W2CoRh (Pmm2) by BEEF-vdW → theoretical VBM–CBM gap 0.00 eV
rhombohedral Li2TiI6 (R-3), on the lattice of Li2HfI6 by r2SCAN+rVV10+SOC → theoretical VBM–CBM gap 0.76 eV
monoclinic Cs3RbAuI2Cl (Pm) by DD-r2SCANH → theoretical VBM–CBM gap 5.32 eV
rhombohedral Cd5ZnSSe5 (R3) by HSE12s → theoretical VBM–CBM gap 1.86 eV